formula & case & theory & remark & result \\
\hline
aqueous cleavage of the Si-Cl bond of Si(OSiH3)(OH)2-Cl (a cluster model of SiO2 with leftover Cl) by acid hydrolysis with H3O⁺ & explicit solvation by 3 further H2O, 1 mol dm⁻³ etchant, by an associative mechanism & LC-ωPBE-D3(BJ)/SMD//B3LYP-D4 & this method missed its lab check; probably too high, as the hydronium must stay beside the bond & ΔG‡ at 25 °C (maximum rise in G from the reactants or any prior minimum) 64.4 kJ/mol; decadic logarithm of the Eyring–Polanyi rate per bond in s⁻¹ at 25 °C with etchant at 1 mol dm⁻³ 1.5 \\
reaction of GeF3-H with F⁻ in water that breaks the Ge–H bond & explicit solvation by 3 further H2O, 1 mol dm⁻³ etchant, by an associative mechanism & PBE0-D3(BJ)/SMD//B3LYP-D4 & this method missed its lab check; ωB97M-V's barriers for Ge and SiGe are far above those from measured etch rates & Δ‡G at 25 °C (greatest increase from the reactants or any preceding local minimum, counting those off the path) 86.6 kJ/mol; decadic logarithm of the Eyring–Polanyi rate per bond in s⁻¹ at 25 °C with etchant at 1 mol dm⁻³ -2.4 \\